Compound, Case, Theory, Remark, Result
the reaction Ru(acac)2(CO)2* → Ru(acac)2(CO)* + CO* on Ru(0001) precovered with 3.8 NH per nm², "1.59 nm² cell, acac: acetylacetonate", optB88-vdW//rev-vdW-DF2, the same calculation in rev-vdW-DF2 missed its lab check on clean surfaces' barriers, "activation energy from the adsorbed reactant 0.08 eV; TS energy shift, covered minus clean surface, gas-referenced 0.55 eV"
the reaction CCHC* → CHC* + C* on Rh(111) precovered with 6.0 N per nm², 1.01 nm² cell, r2SCAN+rVV10//rev-vdW-DF2, the same calculation in rev-vdW-DF2 missed its lab check on clean surfaces' barriers; the layer has a lower arrangement that the search missed; the slab's lower magnetic state isn't used, "activation energy from the adsorbed reactant 1.60 eV; reverse activation barrier from the separately adsorbed products 0.95 eV; TS energy shift, covered minus clean surface, gas-referenced 1.41 eV"
the reaction HCOOH* → HCOO* + H* on Ir(111) precovered with 2.9 CH2CHCH2 per nm², 1.03 nm² cell, rev-vdW-DF2, this method missed its lab check on clean surfaces' barriers, "activation energy from the adsorbed reactant 0.13 eV; reverse activation barrier from the separately adsorbed products 0.89 eV; TS energy shift, covered minus clean surface, gas-referenced -0.16 eV"